Relaxed structures from a DFT study of the reaction Al(CH3)2Cl* → Al(CH3)Cl* + CH3* on Al-terminated RuAl(100) precovered with 11.2 CO per nm²

They can include metastable forms and reference structures, such as a clean host or a free molecule. Learned potentials proposed many of the starting structures, and made any amorphous part.

A slab (Al48C12O12Ru36), relaxed in rev-vdW-DF2 with the first 48 atoms held:
108
Lattice="10.7907 0 0 -4.1503 9.9606 0 0 0 27.5" pbc="T T F"
Al 0 0 6
Al 4.15 0.83 6
Al 8.3 1.66 6
Al 1.66 2.49 6
Al 5.81 3.32 6
Al -0.83 4.15 6
Al 3.32 4.98 6
Al 7.471 5.81 6
Al 0.83 6.64 6
Al 4.98 7.471 6
Al -1.66 8.3 6
Al 2.49 9.131 6
Ru 2.075 0.415 7.496
Ru 6.225 1.245 7.496
Ru -0.415 2.075 7.496
Ru 3.735 2.905 7.496
Ru 7.886 3.735 7.496
Ru 1.245 4.565 7.496
Ru 5.395 5.395 7.496
Ru -1.245 6.225 7.496
Ru 2.905 7.056 7.496
Ru 7.055 7.886 7.496
Ru 0.415 8.716 7.496
Ru 4.565 9.546 7.496
Al 0 0 8.993
Al 4.15 0.83 8.993
Al 8.3 1.66 8.993
Al 1.66 2.49 8.993
Al 5.81 3.32 8.993
Al -0.83 4.15 8.993
Al 3.32 4.98 8.993
Al 7.471 5.81 8.993
Al 0.83 6.64 8.993
Al 4.98 7.471 8.993
Al -1.66 8.3 8.993
Al 2.49 9.131 8.993
Ru 2.075 0.415 10.489
Ru 6.225 1.245 10.489
Ru -0.415 2.075 10.489
Ru 3.735 2.905 10.489
Ru 7.886 3.735 10.489
Ru 1.245 4.565 10.489
Ru 5.395 5.395 10.489
Ru -1.245 6.225 10.489
Ru 2.905 7.056 10.489
Ru 7.055 7.886 10.489
Ru 0.415 8.716 10.489
Ru 4.565 9.546 10.489
Al 4.156 0.847 11.949
Al -0.861 4.168 11.948
Al 3.333 4.957 11.948
Al 0.796 6.638 11.935
Al 6.625 9.941 11.945
Al 8.295 1.65 11.96
Al 1.683 2.502 11.953
Al 5.815 3.323 11.983
Al 7.465 5.803 12.003
Al 5.001 7.462 11.986
Al -1.672 8.283 11.974
Al 2.514 9.158 11.953
Ru 2.892 7.033 13.407
Ru 0.448 8.728 13.442
Ru 2.015 0.403 13.463
Ru -0.413 2.073 13.455
Ru 7.884 3.688 13.51
Ru 1.201 4.572 13.46
Ru 4.583 9.562 13.527
Ru 3.763 2.958 13.643
Ru 5.39 5.396 13.588
Ru -1.255 6.247 13.611
Ru 6.243 1.232 13.892
Ru 7.007 7.882 13.876
Al 3.957 0.765 14.735
Al 1.597 2.502 14.813
Al -0.772 4.08 14.836
Al 0.856 6.672 14.828
Al -0.01 0.216 14.945
Al 3.065 5.134 14.874
Al -1.468 8.464 14.92
Al 2.456 8.892 14.869
Al 8.496 1.819 15.058
Al 7.615 5.526 15.053
Al 4.64 7.475 15.054
Al 6.076 3.425 15.158
C 4.537 9.777 15.523
C 4.117 3.425 15.589
C 5.639 5.529 15.557
C 5.986 1.053 15.731
C -1.371 6.644 15.655
C 7.028 7.901 15.747
O 3.815 8.845 16.267
O 3.4 4.13 16.42
O 4.963 6.247 16.416
O -2.041 5.905 16.516
C 1.978 2.111 16.809
C 0.895 6.941 16.826
C -0.118 0.413 16.936
O 5.638 0.824 16.858
C -0.438 4.008 16.851
O 7.042 7.9 16.931
C 8.289 2.072 17.102
C 6.366 3.718 17.167
O 2.23 1.914 17.908
O -0.157 3.992 17.965
O 0.944 7.078 17.965
O 10.54 0.46 18.078
O 8.313 1.873 18.234
O 6.106 4.078 18.228
